Simulation summary

crystal & space group & case & theory & remark & result \\
\hline
Nb2MoO6 & P42/mnm & -0.75% uniaxial strain along [001] & PET-OMat-S (machine-learned potential) & doubtful: it relaxed to a cell whose proportions differ from the given one's by over 8% & E_strained − E_unstrained 0.248 meV per atom; uniaxial tensile stress (negative in compression) -0.939 GPa \\
HgS3Se2Zn4 & Cm & +2% biaxial strain parallel to (0001) & WC & - & E_strained − E_unstrained 6.113 meV per atom; mean in-plane stress σ∥ (positive = tensile) 2.144 GPa \\
In3N6ScY2 & C2 & uniaxial [001] strain of +2.4% & PET-MAD-S 1.6 (machine-learned potential) & - & E_strained − E_unstrained 6.014 meV per atom; uniaxial tensile stress (negative in compression) 5.970 GPa \\
ordered Mg0.625Zn0.375O & R3m & +0.5% biaxial strain parallel to (0001) & rigid-ion Morse (force field) & - & E_strained − E_unstrained 0.546 meV per atom; mean in-plane stress σ∥ (positive = tensile) 1.849 GPa \\
N5Sc4Y & I4/m & +1% biaxial strain parallel to (110) & PET-MAD-S 1.6 (machine-learned potential) & - & E_strained − E_unstrained 2.914 meV per atom; mean in-plane stress σ∥ (positive = tensile) 3.908 GPa \\
Ag2Cu2Al & R3m & +1.2% uniaxial strain along [0001] & GGA-PBEsol & - & E_strained − E_unstrained 0.720 meV per atom \\
CoFe & P-6m2 & -1.5% biaxial strain in the (0001) plane, other dimensions held & MEAM (force field) & - & E_strained − E_unstrained 7.519 meV per atom; mean in-plane stress σ∥ (positive = tensile) -7.316 GPa \\
Pb3Sn2TiO9 & Pm & +1.6% biaxial strain in the (001) plane, other dimensions held & MACE-MPA-0 (machine-learned potential) & - & E_strained − E_unstrained 5.167 meV per atom; mean in-plane stress σ∥ (positive = tensile) 3.530 GPa \\
La4O9Y2 & R3 & -0.5% biaxial strain parallel to (0001) & MACE-MPA-0 (machine-learned potential) & - & E_strained − E_unstrained 0.560 meV per atom; mean in-plane stress σ∥ (positive = tensile) -1.153 GPa \\
N8Si5Zr & Pm & +3% biaxial strain parallel to (010) & GFN1-xTB (tight binding) & - & E_strained − E_unstrained 20.62 meV per atom; mean in-plane stress σ∥ (positive = tensile) 9.032 GPa \\
GaPt2Sb & Pmn21 & +1.2% biaxial strain parallel to (001) & PET-OMAD-S (machine-learned potential) & - & E_strained − E_unstrained 2.657 meV per atom; mean in-plane stress σ∥ (positive = tensile) 1.981 GPa \\
Pb2S2SeSn & Imm2 & uniaxial [100] strain of -2% & GGA-PBEsol & - & E_strained − E_unstrained 2.115 meV per atom; uniaxial tensile stress (negative in compression) -1.247 GPa \\
pre-perovskite PbTiO3 & I4/m & +3% biaxial strain in the (001) plane & CHGNet 0.3.0 (machine-learned potential) & - & E_strained − E_unstrained 4.210 meV per atom; mean in-plane stress σ∥ (positive = tensile) 1.375 GPa \\
Bi2TeSe & P3m1 & +2% biaxial strain in the (0001) plane & GFN1-xTB (tight binding) & - & E_strained − E_unstrained 4.046 meV per atom; mean in-plane stress σ∥ (positive = tensile) 1.145 GPa \\
wolframite-type FeO4W & - & uniaxial [001] strain of +0.8% & PET-OMat-S (machine-learned potential) & - & E_strained − E_unstrained 0.413 meV per atom; uniaxial tensile stress (negative in compression) 1.396 GPa \\
Al2GaN3 & Cmc21 & -1.6% biaxial strain parallel to (001) & GGA-PBEsol & - & E_strained − E_unstrained 7.940 meV per atom; mean in-plane stress σ∥ (positive = tensile) -7.564 GPa \\
La4LuO9Y & Cm & (100)-plane biaxial strain: +1%, cell clamped out of plane & GGA-PBEsol & - & E_strained − E_unstrained 2.277 meV per atom; mean in-plane stress σ∥ (positive = tensile) 2.694 GPa \\
HfNa2O4Zn & C2/m & +2.4% shear, axes [010] and [100] & GGA-PBEsol & - & E_strained − E_unstrained 0.934 meV per atom; shearing stress 1.070 GPa \\
O9SnSr3Ti2 & P4/mmm & (001)-plane biaxial strain: +4.5%, cell clamped out of plane & rigid-ion Morse (force field) & - & E_strained − E_unstrained 50.65 meV per atom; mean in-plane stress σ∥ (positive = tensile) 12.70 GPa \\
zinc-blende HgSe & F-43m & -2.4% biaxial strain parallel to (111) & PBEsol+D3(BJ)-ATM & - & E_strained − E_unstrained 8.368 meV per atom; mean in-plane stress σ∥ (positive = tensile) -1.961 GPa \\
DyFe4Lu & F-43m & -2.4% biaxial strain parallel to (001) & MACE-MPA-0 (machine-learned potential) & - & E_strained − E_unstrained 9.506 meV per atom; mean in-plane stress σ∥ (positive = tensile) -4.059 GPa \\
Ge2H2O3 & R-3 & +2.25% shear, axes [11-20] and [1-100] & PET-MAD-S 1.6+D3(BJ) (machine-learned potential) & - & E_strained − E_unstrained 0.106 meV per atom; shearing stress 0.122 GPa \\
FeMoAs2 & Pmn21 & -1.5% biaxial strain in the (100) plane & PET-OMat-S (machine-learned potential) & - & E_strained − E_unstrained 4.573 meV per atom; mean in-plane stress σ∥ (positive = tensile) -3.175 GPa \\
ZnTe & F-43m & +1.5% biaxial strain in the (001) plane & PBE+D3 & - & E_strained − E_unstrained 2.198 meV per atom; mean in-plane stress σ∥ (positive = tensile) 0.843 GPa \\
MnFeNi6 & P4/mmm & +0.8% uniaxial strain along [001] & PET-OMat-S (machine-learned potential) & - & E_strained − E_unstrained 0.307 meV per atom; uniaxial tensile stress (negative in compression) 1.153 GPa \\
ordered Sn0.25Si0.75 & P-3m1 & -1.5% biaxial strain parallel to (10-10) & RPBE & - & E_strained − E_unstrained 5.355 meV per atom; mean in-plane stress σ∥ (positive = tensile) -2.420 GPa \\
Ge9Si & I-4m2 & -1.2% biaxial strain in the (001) plane & GGA-PBEsol & - & E_strained − E_unstrained 2.930 meV per atom; mean in-plane stress σ∥ (positive = tensile) -1.644 GPa \\
zinc-blende GaAs & F-43m & -2.4% biaxial strain in the (001) plane, other dimensions held & PET-OMat-S (machine-learned potential) & - & E_strained − E_unstrained 12.54 meV per atom; mean in-plane stress σ∥ (positive = tensile) -3.696 GPa \\
ordered Cd0.5Hg0.5S & R3m & uniaxial [11-20] strain of +0.5% & PET-MAD-S 1.6 (machine-learned potential) & - & E_strained − E_unstrained 0.076 meV per atom; uniaxial tensile stress (negative in compression) 0.186 GPa \\
In2AlNSb2 & I-4m2 & -3% biaxial strain in the (001) plane & MACE-MPA-0 (machine-learned potential) & - & E_strained − E_unstrained 7.808 meV per atom; mean in-plane stress σ∥ (positive = tensile) -1.524 GPa \\
HfO8Sn3 & Pm & uniaxial [100] strain of +0.8% & GGA-PBE & - & E_strained − E_unstrained 0.038 meV per atom; uniaxial tensile stress (negative in compression) 0.082 GPa \\
NiSiTi & F-43m & uniaxial [111] strain of +1.6%, laterally clamped & PET-MAD-S 1.6 (machine-learned potential) & - & E_strained − E_unstrained 3.187 meV per atom; uniaxial tensile stress (negative in compression) 4.537 GPa \\